Computed values

Q: What does r²SCAN+rVV10 give for the etch step (*O)3Si(OH) + H3PO4(g) → (*O)2Si(OH)(OPO(OH)2) + *OH (H3PO4 breaking the Si-O back bond) on α-cristobalite SiO2(101) with 4.9 single silanols per nm² (1.63 nm² cell)?
A: The Si-O distance at the transition state (a bond that the reaction forms) is 1.71 Å, the O-H distance at the transition state (a bond that the reaction forms) is 0.99 Å, the scissile O–H bond length in the transition structure is 1.67 Å and the scissile Si–O bond length in the transition structure is 2.28 Å.